Q: What does GGA-PBE give for a (001)-oriented Cu2Sb-type dimanganese arsenide surface (6.3 Å film)?
A: The mean distance to the closest neighbouring atom is 2.540 Å and the separation of the closest pair of atoms is 2.530 Å.

Task: estimate the GGA-PBEsol result for a two-dimensional structure of Pt3Te2Se4.
Answer: mean distance to the closest neighbouring atom 2.535 Å, height difference Δz between the highest and lowest atoms 2.784 Å, a-axis length 3.786 Å, lattice constant b 19.66 Å and average distance from Te to its 3 nearest neighbors 2.635 Å